Calculated properties

Compound, Space group, System, Method, Remark, Result
MgO, Fm-3m, "Ga on Mg's site next to Ga on Mg's site, charge -1, spin 1/2, about C2h symmetry, nucleus: O with 5 Mg at 2.01 to 2.15 Å and 1 Ga at 2.23 Å, 2.23 Å from the atom with the most spin, mean of 4 alike", HSE, this charge is never the stable one, smallest-magnitude principal value of the ¹⁷O hyperfine tensor -45.7 MHz; intermediate-magnitude principal value of the ¹⁷O hyperfine tensor -46.0 MHz; ¹⁷O principal hyperfine coupling constant (largest in magnitude) -68.4 MHz; core correction A1c to the ¹⁷O Fermi-contact hyperfine coupling 5.21 MHz
CF adsorbed on Ru(0001) with an I precoverage of 5.9 nm⁻², -, surface cell area 1.02 nm², optB88-vdW//rev-vdW-DF2, the same calculation in rev-vdW-DF2 missed its lab check on clean surfaces, "formation energy referenced to gas-phase CH₄, HF and H₂ 1.49 eV; ΔE_ads relative to the clean surface (positive = weaker adsorption) 0.43 eV"
rutile (TiO₂), -, "manganese atom occupying a titanium lattice site, charge 0, spin 3/2, about D2h symmetry, nucleus: Ti with 6 O at 1.92 to 2.00 Å, 3.56 Å from the atom with the most spin, mean of 4 alike", DD-PBE0 on HSE06 geometries, hardly checked against measurements for such a metal, isotropic HFCC of titanium-47 -0.37 MHz; ⁴⁷Ti anisotropic hyperfine coupling b (A∥ = a + 2b) -0.13 MHz
amorphous InZnO_x (In/Zn = 1/5), -, "Zn atom (bonded to 4 O at 1.96 to 2.01 Å), quenched structure 5, no defects", HSE06 on r2SCAN geometries, "such values missed their lab check; a learned potential made the glass; the sign means little, as η is near 1", zinc-67 quadrupolar coupling C_Q -12.2 MHz
α-Al2O3, R-3c, "F on O's site next to Zn on Al's site, in its lowest form at each charge", HSE, the supercell may bias an open shell's anisotropy; not checked against measurements, "ε(+1/0) − E_VBM at ΔV/V = -1.5% (hydrostatic) 0.532 eV; ε(+1/0) − E_VBM at ΔV/V = +1.5% (hydrostatic) 0.585 eV; CTL (+1/0) referenced to the valence band edge, +2% in-plane biaxial strain on (001) 0.477 eV; (+1/0) charge transition level above the VBM at -1% strain under uniaxial stress along [100], most favorable defect orientation 0.546 eV; (+1/0) charge transition level above the VBM at +1% strain under uniaxial stress along [100], most favorable defect orientation 0.547 eV"
trimethylsilylated α-cristobalite SiO₂(101) with 2.4 OSiMe3 and 2.4 OH per nm², -, "etch step (*O)Si(CH3)3 + HF(g) + H2O(g) → (*O)SiF(CH3)2 + CH4(g) + H2O(g) (HF replacing CH3, with H2O as the proton's relay), 1.63 nm² surface cell", r2SCAN+rVV10, -, "zero-point vibrational energy correction to the barrier from the adsorbed state -0.07 eV; zero-point energy correction to the transition-state energy, relative to the separated reactants 0.12 eV; zero-point contribution to E_coads of both molecules before reaction 0.20 eV; zero-point energy correction to the reaction energy, from separated reactants to separated products 0.02 eV"
C on O's site with added F near the interface of amorphous SiO2 on amorphous InGaZnO4 (model 2), -, 1.9 Å into the amorphous InGaZnO4 from interface 1, HSE, one site in one model, net spin moment of the cell at charge +3 0.00 μB
NbN, P6̄m2, "antimony diffusion by exchange with a vacancy, substitutional on the Nb site, paired with V_Nb", PBEsol on r2SCAN geometries, not checked against measurements; activation energies built on it missed their lab check, "Em in the (001) plane 3.05 eV; upper bound on the barrier to 3D long-range migration, Em 3.47 eV; energy of the highest solute–vacancy exchange transition state above the lowest-energy solute–vacancy pair 1.53 eV"